RPBE on rescaled r2SCAN geometries gives Cl bound to the Al vacancy in vanadium aluminum carbide (P63/mmc) (remark: not checked against measurements) a log₁₀(N_vac/N_host) for a trapped Cl fraction of 0.5 at T = 100 °C of -50.5, a log₁₀(N_vac/N_host) for a trapped Cl fraction of 0.5 at T = 400 °C of -28.5 and a log₁₀(N_vac/N_host) for a trapped Cl fraction of 0.5 at T = 800 °C of -18.3. r2SCAN+rVV10 on rescaled r2SCAN geometries predicts that Cl trapped at a vacancy of N in Nb2N (P-31m) (the lowest of the inequivalent N sites) (remark: not checked against measurements; the lowest interstitial has a host atom off its site, which may take a high barrier to reach; in the undisturbed crystal it would dissolve less, bind to vacancies more strongly and perhaps move faster) has a log₁₀(N_vac/N_host) for a trapped Cl fraction of 0.5 at T = 100 °C of -31.1, a log₁₀(N_vac/N_host) for a trapped Cl fraction of 0.5 at T = 400 °C of -17.1 and a log₁₀(N_vac/N_host) for a trapped Cl fraction of 0.5 at T = 800 °C of -10.7.